{"formula": "monoclinic HfO2", "sg": "P21/c", "case": "Lu on Hf's site next to Nb on Hf's site, charge -1, spin 1/2, about C1 symmetry, nucleus: Nb with 7 O at 2.00 to 2.27 Å, part of the defect and with the most spin", "xc": "HSE06", "remark": "not checked against measurements; the sign means little, as η is near 1", "⁹³Nb NQCC [MHz]": -115, "quadrupolar asymmetry parameter ηQ": 0.98}
{"formula": "monoclinic ZrO2", "sg": "P21/c", "case": "Ga on Zr's site next to Nb on Zr's site, charge -1, spin 1/2, about C1 symmetry, nucleus: Nb with 7 O at 1.99 to 2.28 Å, part of the defect and with the most spin", "xc": "DD-PBE0 on HSE06 geometries", "remark": "not checked against measurements", "⁹³Nb NQCC [MHz]": 125}